Computed values

Within r2SCAN+rVV10, Hg2NbF6 in P-31m is found to have an electric field gradient Vzz at Nb of -3.19 ×10²¹ V/m², a Nb quadrupolar asymmetry parameter ηQ of 0.00, an absolute value of eQV_zz/h at the niobium nucleus of 24.6 MHz, a highest zero-field quadrupole resonance frequency of the Nb nuclei of 4.11 MHz, an electric field gradient Vzz at F of 3.73 ×10²¹ V/m² and a F quadrupolar asymmetry parameter ηQ of 0.05.
CaGeB₂O₆ in C2/c, No. 15 was studied in DFT (r2SCAN), where its first-neighbor distance r(B–O) equals 1.36 Å, its first-neighbor distance r(Ge–O) equals 1.86 Å and its first-neighbor distance r(Ca–O) equals 2.28 Å.